crystal; symmetry; method; formation energy [eV per atom]
GaSr5Si2; I4/mcm, No. 140; r2SCAN meta-GGA; -0.45